1. Mo growth on Mo(110) by thermal ALD, half-cycle A: MoCl₄, half-cycle B: N₂H₄, doses: 10 Pa for 2 s then 100 Pa for 10 s, with 5 s purges: a mean-field microkinetic model on RPBE//rev-vdW-DF2 (worse than guessing on published processes) (remark: this model missed its lab check; saturation is unsure, as dense layers rebuild the surface; no growth of Mo, with solid MoN favoured; that may be false, as this functional puts deposition too far uphill) net per-cycle Mo growth at 100 °C 0.00 atoms/nm²